formula, system, functional, remark, result
free-standing (110) slab of polar orthorhombic (Pca21) ZrO2 with 8 cation layers, "polar axis ∥ c, double-sided NH3 adsorption at 1 per 37 Å² per face", r2SCAN+rVV10, not checked against measurements, "d_1,2 (cation layers numbered from the surface, mean of both surfaces) 1.480 Å; d_2,3 (cation layers numbered from the surface, mean of both surfaces) 2.118 Å; d_3,4 (cation layers numbered from the surface, mean of both surfaces) 1.569 Å; d_4,5 (cation layers numbered from the surface, mean of both surfaces) 2.074 Å"
freestanding (201)-oriented antipolar Pbca Hf0.5Zr0.5O2 thin film with a thickness of 7 cation layers, "indices based on a 10.0 × 5.2 × 5.1 Å unit cell, layered Hf/Zr ordering, bare surfaces", r2SCAN+rVV10, not checked against measurements, separation of cation layers 1 and 2 (layer 1 at the face with the higher vacuum level) 1.708 Å; separation of cation layers 2 and 3 (layer 1 at the face with the higher vacuum level) 1.752 Å; separation of cation layers 3 and 4 (layer 1 at the face with the higher vacuum level) 1.782 Å; separation of cation layers 4 and 5 (layer 1 at the face with the higher vacuum level) 1.769 Å; separation of cation layers 5 and 6 (layer 1 at the face with the higher vacuum level) 1.781 Å; separation of cation layers 6 and 7 (layer 1 at the face with the higher vacuum level) 1.687 Å
free-standing (011) slab of polar orthorhombic (Pca21) HfO2 with 8 cation layers, "polar axis c, with 1 × (O²⁻ added on the positive face and O²⁻ taken off on the negative face) per 37 Å² cell", r2SCAN+rVV10, not checked against measurements; it may have no barrier to the lower form; only metastable, separation of cation layers 1 and 2 (layer 1 at the face with positive polarization charge) 1.861 Å; separation of cation layers 2 and 3 (layer 1 at the face with positive polarization charge) 1.686 Å; separation of cation layers 3 and 4 (layer 1 at the face with positive polarization charge) 1.693 Å; separation of cation layers 4 and 5 (layer 1 at the face with positive polarization charge) 1.705 Å; separation of cation layers 5 and 6 (layer 1 at the face with positive polarization charge) 1.796 Å; separation of cation layers 6 and 7 (layer 1 at the face with positive polarization charge) 1.790 Å
free-standing β-Ga2O3 (-201) slab (C2/m phase) with 6 cation layers, "hkl for a 12.2 × 3.0 × 5.8 Å cell, 2×1 in-plane cell, +2 H2O per face per 45 Å²", r2SCAN+rVV10, not checked against measurements, "d_1,2 (cation layers numbered from the surface, mean of both surfaces) 1.893 Å; d_2,3 (cation layers numbered from the surface, mean of both surfaces) 2.841 Å; d_3,4 (cation layers numbered from the surface, mean of both surfaces) 1.845 Å"